{"formula": "α-cristobalite SiO2(101) with 4.9 single silanols per nm²", "case": "band of the symmetric C-H stretch of CH3 bonded to C (one mode per cell) at the reacting site after the step O-H* + Hf(MeCp)2Me(OMe) → O-Hf(MeCp)Me(OMe)* + MeCpH, 1.6 nm² cell", "xc": "r2SCAN+rVV10", "remark": "not checked against measurements; the product may have lower forms", "infrared intensity per cell for polarization perpendicular to the surface [km/mol]": 18}
{"formula": "SiH3SiH2/CO-covered δ-Ni2Si(100) (b < a < c, Ni-terminated, 5.7 CO/nm²)", "case": "in-plane cell area 1.05 nm²", "xc": "RPBE//rev-vdW-DF2", "remark": "the same calculation in rev-vdW-DF2 missed its lab check on clean surfaces; the layer rearranges into a higher form than its reference, and a lower one may exist; a bond is so stretched that an adsorbate may be little more than its pieces", "change in adsorption energy relative to the clean surface (positive = weaker binding) [eV]": 1.58}
{"formula": "bare amorphous Al2O3", "case": "one impact of a neutral 50 eV Ar atom, incident along the normal, on a line that passes 0.79 Å from O 0.6 Å below the top and 0.88 Å from Al 1.2 Å below the top, slab at 0 K", "xc": "r²SCAN", "remark": "not checked against measurements; one trajectory, not a mean; a learned potential made the glass", "ΔE from the pre-impact slab and free projectile to the relaxed slab and everything that left it, at rest [eV]": 1.46}
{"formula": "an adlayer of atomic Al on Al/Cu-terminated η2-CuAl(001) (axes b < c < a)", "case": "1.23 nm² cell", "xc": "r2SCAN+rVV10//rev-vdW-DF2", "remark": "not checked against measurements", "E_f per adsorbate at 0.8 nm⁻² (average, referenced to bulk Al) [eV]": 0.38, "E_f per adsorbate at 2.4 nm⁻² (average, referenced to bulk Al) [eV]": 0.02, "E_f per adsorbate at 4.1 nm⁻² (average, referenced to bulk Al) [eV]": -0.01, "E_f per adsorbate at 6.5 nm⁻² (average, referenced to bulk Al) [eV]": -0.01, "E_f per adsorbate at 8.1 nm⁻² (average, referenced to bulk Al) [eV]": -0.01, "E_f per adsorbate at 10.6 nm⁻² (average, referenced to bulk Al) [eV]": 0.02}
{"formula": "hydrolysis of the Si–O bond in the SiO2 cluster model SiF3-OSiH3 by H2O in aqueous solution", "case": "extra explicit H2O: 2, medium: pure water, mechanism: associative", "xc": "DLPNO-CCSD(T)/CBS//B3LYP-D4 plus ωB97M-V/SMD solvation", "remark": "this method missed its lab check", "ΔG(separated reactants → reactant complex) at 25 °C [kJ mol⁻¹]": 25.3, "relative Gibbs energy of intermediate 1 (adduct, 25 °C, separated reactants = 0) [kJ mol⁻¹]": 19.6, "ΔG of TS2 vs. separated reactants (H transfer, 25 °C) [kJ mol⁻¹]": 42.5, "relative Gibbs energy of the adduct INT2 (25 °C, separated reactants as zero) [kJ mol⁻¹]": 31.1, "G(TS3, H transfer) − G(isolated reactants) at 25 °C [kJ mol⁻¹]": 41.0, "relative Gibbs energy of intermediate 3 (adduct, 25 °C, separated reactants = 0) [kJ mol⁻¹]": 38.5}
{"formula": "hexagonal BN", "case": "B-on-N antisite defect (BN), at the measured lattice, charge -1, spin 1/2, about C3v symmetry, nucleus: B with 3 N at 1.45 Å, 2.87 Å from the atom with the most spin", "xc": "HSE", "remark": "in a test radical the isotropic part was over 25% off the all-electron value", "smallest-magnitude ¹¹B A-tensor principal component [MHz]": 0.04, "intermediate-magnitude principal value of A(¹¹B) [MHz]": -2.48, "¹¹B hyperfine tensor eigenvalue of largest magnitude [MHz]": -2.48, "core polarisation term of the ¹¹B isotropic HFCC [MHz]": 0.34}
{"formula": "a shorted capacitor of polar (Pca21) Hf0.5Zr0.5O2 (001) between Pd(110) electrodes", "case": "8 cation planes thick, ordered alloy, fcc Pd strained to fit the film, abrupt single-domain model, polarization counted from cubic fluorite, polarized from bottom to top, with one O moved from the film's outermost layer into the electrode at the top interface, one per 79 Å², neutral cell", "xc": "r2SCAN+rVV10", "remark": "not checked against measurements; an electrode reconstructed; the defect may be spread over several sites", "distance between the vacant site and its nearest Zr neighbour in the relaxed structure [Å]": 2.08, "distance between the vacant site and its nearest Pd neighbour in the relaxed structure [Å]": 2.09, "distance between the vacant site and its nearest O neighbour in the relaxed structure [Å]": 1.88, "distance between the vacant site and its nearest Hf neighbour in the relaxed structure [Å]": 1.91, "distance of the migrated O to its nearest Pd in the relaxed structure [Å]": 2.02}
{"formula": "aqueous oxidation of the Ge-Ge bond of Ge(OH)2-Ge on an edge of a ten-atom cage cut from germanium and capped with H, as on a (100) face (a cluster model of germanium) by H2O2", "case": "oxidation by a one-step mechanism, 1 mol dm⁻³ etchant, 3 explicit water molecules added", "xc": "ωB97M-V/C-PCM//B3LYP-D4", "remark": "this method missed its lab check; ωB97M-V's barriers for Ge and SiGe are far above those from measured etch rates", "ΔG‡ at 25 °C (maximum rise in G from the reactants or any prior minimum) [kJ mol⁻¹]": 127.7, "log10 of the Eyring rate constant per bond (s⁻¹) at 25 °C and 1 M etchant": -9.6}
{"formula": "amorphous oxide of In and Ga in the atomic ratio 1:2", "case": "O atom (neighbours Ga at 1.78 Å (which has 3 O), Ga at 1.88 Å (5 O), Ga at 2.01 Å (5 O); 2.45 Å from the defect) at an O vacancy holding one H (charge +1; as H on metal; the missing O was bonded to 2 Ga; nearest metals Ga at 1.8 Å, Ga at 2.0 Å, Ga at 2.7 Å, In at 3.3 Å and In at 3.6 Å)", "xc": "HSE06 ΔSCF on r2SCAN geometries", "remark": "not checked against measurements; a learned potential made the glass; without the cell's charged background, about 0.2 eV higher per unit of positive charge", "O 1s core-level shift (CLS) from the mean O binding energy in the pristine film [eV]": 0.22}
{"formula": "MgO", "sg": "Fm-3m", "case": "N on O's site, net spin 1 μB at charge +4 and 0 μB at charge +3", "xc": "HSE", "remark": "it has rearranged away from the named sites; an unsure charge correction; such barriers missed their lab check, and real ones can be far lower", "classical hole capture barrier at charge +3 from the configuration coordinate diagram [eV]": 0.31, "Marcus barrier height for hole trapping at the defect with charge +3 [eV]": 0.30}
{"formula": "Ru adatom on pseudomorphic 2 ML Zn/Cu(100)", "xc": "GGA-PBEsol", "remark": "the same calculation in r2SCAN+rVV10 missed its lab check on metal adatoms; a lower site may have been missed; the adatom is metastable, as it's lower once it enters or rearranges the surface; the adatom is partly embedded, or the surface buckles under it; the added element's arrangement is assumed", "ΔE_ads from the free atom (negative = exothermic) [eV]": -5.556}
{"formula": "clean (100)-oriented TiN surface", "case": "C atom (bonded to 3 H and C; one of 2 alike) of intact adsorbed iPrOH, adsorption density 0.86 nm⁻²", "xc": "PBEsol ΔSCF on r2SCAN+rVV10 geometries", "remark": "not checked against measurements; the hole is probably overscreened in this small cell", "core-level C 1s binding-energy shift (relative to C bonded to 3 H and C in gaseous iPrOH, a mean over 2 such atoms, after adding the adsorbate-free surface's work function) [eV]": -1.54}
{"formula": "a free-standing (101) film of 6 cation layers cut from tetragonal (P42/nmc) Hf0.5Zr0.5O2", "case": "indexed on a 3.6 × 3.6 × 5.2 Å cell, Hf and Zr in alternate planes, bare, doped with 1 N for O and 1 F for O per 45 Å² cell, dopants in the middle layers", "xc": "r2SCAN on r2SCAN+rVV10 geometries", "remark": "not checked against measurements; the doped film is only metastable", "nitrogen dissolution energy (HF + NH3 in, H2O out) [eV per N]": 1.922, "unsigned change in vacuum-level step relative to the undoped film [eV]": 0.14}
{"formula": "amorphous InGaZnO4 (cooled at 3 K/ps)", "case": "O atom (bonded to 1 In, 1 Ga and 1 Zn; 3.56 Å from the defect) at an O vacancy with one H 2.1 Å away (charge -1; as H on metal; the missing O was bonded to 2 In, 1 Ga and 1 Zn; the metals nearest to the vacant site are In at 1.3 Å, In at 2.1 Å, Ga at 2.3 Å, Zn at 2.7 Å and Ga at 3.4 Å)", "xc": "r²SCAN", "remark": "such values missed their lab check; a learned potential made the glass; metals trap two of the electrons, and in HSE06 such forms are almost never as stable as charge +1", "nuclear quadrupole coupling constant C_Q of ¹⁷O [MHz]": 5.12, "quadrupole asymmetry parameter η": 0.43}
{"formula": "the product complex of the gas-phase silylation Rh(Me-amd)(CO)2 + SiH4 → Rh(SiH3)(CO)2 + HMe-amd", "case": "singlet; HMe-amd: N,N'-dimethylacetamidine, Me-amd: N,N'-dimethylacetamidinate", "xc": "r2SCAN-D4//ωB97X-D3(BJ)", "remark": "not checked against measurements", "H_rel (298 K, separated reactants as zero) [kJ mol⁻¹]": -65.4}
{"formula": "amorphous oxide of In and Ga in the atomic ratio 2:1", "case": "In atom (with a share of the trapped electrons; neighbours O at 2.16, 2.19, 2.26, 2.29 and 2.35 Å; nearest metal In at 2.75 Å; 2.08 Å from the defect) at an O vacancy (charge 0; the missing O was bonded to 4 In; nearest metals In at 1.8 Å, In at 2.1 Å, In at 2.3 Å, In at 2.7 Å and Ga at 3.7 Å)", "xc": "HSE06 on r2SCAN geometries", "remark": "such values missed their lab check, which had only other elements; a learned potential made the glass", "¹¹⁵In quadrupole coupling C_Q (eQV_zz/h) [MHz]": -249, "quadrupole asymmetry parameter η": 0.34}
{"formula": "amorphous oxide of In and Zn in the atomic ratio 1:3", "case": "Zn atom (bonded to 4 O at 1.92 to 2.00 Å) (the lower in coupling of 2 such), undefected host, quenched structure no. 7", "xc": "HSE06 on r2SCAN geometries", "remark": "such values missed their lab check; a learned potential made the glass", "⁶⁷Zn quadrupole coupling constant (C_Q) [MHz]": 16.8}
{"formula": "Ti-doped orthorhombic Pbcn Hf0.5Zr0.5O2 with 12.5% of cation sites doped", "case": "on a (001) polar-phase template at 0% epitaxial strain, in its own energetically favored orientation, one Hf14Zr14Ti4O64 quasirandom configuration", "xc": "r2SCAN+rVV10", "effective coordination of Ti atoms": 5.6, "average bond length lav of Ti [Å]": 1.976, "effective coordination of Hf atoms": 5.8, "average bond length lav of Hf [Å]": 2.090, "effective coordination of Zr atoms": 5.8, "average bond length lav of Zr [Å]": 2.107}
{"formula": "polar orthorhombic (Pca21) HfO2 with Sr on 6.25% of the cation sites and compensating vacancies on 3.12% of the O sites", "case": "(111) film at 0% biaxial strain, one quasi-random Hf30Sr2O62 cell, uniform polarization reversal with the polar and spacer layers swapping roles", "xc": "r²SCAN", "remark": "not checked against measurements", "barrier height for polarization switching [meV per formula unit]": 67.1, "reaction energy of polarization switching, E_final − E_initial, without dopant rearrangement [meV per formula unit]": 53.5, "Ps along c (ΔP/2) [μC/cm²]": 43.9}
{"formula": "B_Si–H complex near the Si(001)/HfO2 interface", "case": "top interface HfO2/Si(001), no. 1, 3.1 Å on the Si side", "xc": "HSE", "remark": "one site in one model; the passivant doesn't stay bonded at the defect; its depth differs with its charge", "total spin magnetization in charge state 0 [μ_B]": 0.00}
{"formula": "a-GeS2", "case": "reaction S-S + CH3OH → S-OCH3 + H-S of one molecule with one S-S bond, one 2.05 Å bond taken as representative, with the attacked S bonded to 1 S and 1 Ge and the leaving S bonded to 1 S and 1 Ge at an angle of 93° to the bond", "xc": "rev-vdW-DF2 on r2SCAN+rVV10 geometries", "remark": "not checked against measurements; a learned potential made the glass", "ΔE(free molecule + empty glass → pre-reaction complex) [eV]": -0.27}
{"formula": "loss of one H atom from adsorbed CH3C(CH3)CH3 to the Hf/N-terminated HfN(100) surface, leaving CH3C(CH2)CH3* and H*", "xc": "harmonic transition-state theory on RPBE//rev-vdW-DF2", "200 °C forward rate constant, log10(k/s⁻¹)": -1.1, "300 °C forward rate constant, log10(k/s⁻¹)": 1.4, "400 °C forward rate constant, log10(k/s⁻¹)": 3.2, "log10 of the reverse rate constant in s⁻¹ at 300 °C, per site at unit coverages": 2.0}
{"formula": "monoclinic ZrO2", "sg": "P21/c, #14", "case": "Pt atom occupying a Zr lattice site (PtZr), charge -1, spin 1/2, about C1 symmetry, nucleus: O with 2 Zr at 1.99 to 2.07 Å and 1 Pt at 2.28 Å, 2.28 Å from the atom with the most spin", "xc": "r2SCAN on HSE06 geometries", "remark": "this charge is never the stable one; in a test radical the isotropic part was over 25% off the all-electron value", "¹⁷O A_iso [MHz]": -115, "anisotropic part b of the ¹⁷O hyperfine interaction (A∥ = a_iso + 2b) [MHz]": -18.6}
{"formula": "InP", "sg": "F-43m", "case": "As on In's site at the In core of the 30° Shockley partial, Burgers vector 1/6⟨112⟩, line along ⟨110⟩, glide plane (111), core structure: glide set, with its core atoms paired along the line, one defect per 16.7 Å of line", "xc": "HSE06 on r2SCAN geometries", "remark": "the same calculation in r2SCAN missed its lab check in Si; includes the potential of a charged line, which depends on the cell", "defect–dislocation binding energy at EF = EV + 0.83 eV, positive for attraction [eV]": 1.82, "defect–dislocation binding energy at EF = EV + 1.33 eV, positive for attraction [eV]": 1.18}